Computed values

Crystal & System & Theory & Remark & Minimum Hf–O bond length [angstrom] & Longest Hf–O bond length [angstrom] & Hafnium–nitrogen bond distance to the adsorbate [angstrom] \\
\hline
monoclinic HfO₂(1̄11) hydroxylated to 2.3 bridged and 2.3 terminal OH groups/nm² & surface Hf atom (bonded to 6 O, and to N of the adsorbate; 1.5 Å below the adsorbate-free surface's top heavy atom) beside the adsorbed product of the step O-H* + O-Zr(NMe2)3* → (O)2Zr(NMe2)2* + HNMe2 (earlier: Zr(NMe2)4 binds at O-H and loses NMe2 as HNMe2), θ = 0.76 nm⁻² & r²SCAN+rVV10 & the product may have lower forms & 2.09 & 2.21 & 2.31 \\